DFT-r2SCAN predicts that CaSe₂O₅(001) surface [Pbca] (outermost layer O, subsurface O, from the bulk band edges) has an E_vac − E_CBM of 2.6 eV.
DFT-HSE06 predicts that the (10-10) surface of ScF3 [P6/mmm] (ending in half a plane of ScF over 2 F, from the bulk band edges) has an E_vac − E_CBM of 3.2 eV.
DFT-r2SCAN gives Nd₂Mn₃Sb₄S₁₂(011̄) surface [P1̄] (outermost layer S, subsurface Sb, from the bulk band edges) (remark: 4f levels left out) an E_vac − E_CBM of 4.0 eV.
DFT-HSE06 predicts that the (21-34) surface of Y3ZrO6 [R-3] (ending in Y over YO2, Y and Zr2O8, from the bulk band edges) has an E_vac − E_CBM of 2.6 eV.
r2SCAN+U gives BiCoSeO₆(101̄0) surface [P3̄1c] (outermost layer a half-occupied layer of Bi₂O₄, subsurface CoSe, from the bulk band edges) an E_vac − E_CBM of 4.4 eV.
DFT-HSE06 gives Mg(H₂SO₄)₂(HSO₄)₂(001) surface [P2₁/c] (outermost layer O, subsurface HO (out of HO₂), H (out of HO₂), O, O, a half-occupied layer of S, HO, 2 O (out of HO₂), O (out of HO₂) and Mg, from the bulk band edges) an E_vac − E_CBM of 1.2 eV.
DFT-r2SCAN gives Bi₆IrO₁₂(112̄0) surface [R3̄] (outermost layer Bi, subsurface O and BiO, from the bulk band edges) an E_vac − E_CBM of 3.9 eV.
DFT-r2SCAN gives Ba₂B₂O₅(001) surface [P2₁/c] (outermost layer a half-occupied layer of O, subsurface BO, B, BaO₂, Ba, O, O, Ba, BaO₂, B, BO, 2 O and BO, from the bulk band edges) an E_vac − E_CBM of 0.6 eV.